Calculated properties

When hexagonal CaLaPd4Al2 (P-6m2, #187) is calculated with r2SCAN meta-GGA, the modulus of rigidity is 29.1 GPa, the elastic modulus is 77.2 GPa, the Poisson's ratio ν is 0.33, the calculated density is 6.78 g/cm^3, the bulk modulus is 70.5 GPa and the universal anisotropy factor AU is 0.34.
We ran r2SCAN shifted to the HSE06 gap on monoclinic RuSbAs (P21/c, #14) and found that its refractive index n (λ → ∞) is 4.33, its optical dielectric constant is 18.8, its n at 589 nm is 4.60, its long-wavelength birefringence is 0.704, its birefringence at a wavelength of 589 nm is 0.645 and its direct absorption onset at α = 1 μm⁻¹ is 1.20 eV.
When monoclinic Y2Pt6Ga (C2/m, #12) is calculated with r2SCAN meta-GGA, the DOS(EF) is 0.47 per eV per atom.
When orthorhombic NiAu14In (Amm2, #38) is calculated with r2SCAN meta-GGA, the average atomic basin volume of nickel from Bader analysis is 12.5 Å^3, the average atomic basin volume of gold from Bader analysis is 17.8 Å^3 and the average atomic basin volume of indium from Bader analysis is 14.9 Å^3.